Computed values

* Ba2Zn3In4Al (P-4m2, no. 115): r2SCAN resistivity times mean free path along worst axis 37.2 ×10⁻¹⁶ Ω m²
* Ba2C2At (C2/c, no. 15): r²SCAN+rVV10 resistivity times mean free path along worst axis 83.2 ×10⁻¹⁶ Ω m²
* C10H8Br4Cu2S8 (P21/c, no. 14): r²SCAN+rVV10 resistivity times mean free path along worst axis 511 ×10⁻¹⁶ Ω m²
* Sr4Pt3Ga (Pmm2, no. 25): r2SCAN resistivity times mean free path along worst axis 71.3 ×10⁻¹⁶ Ω m²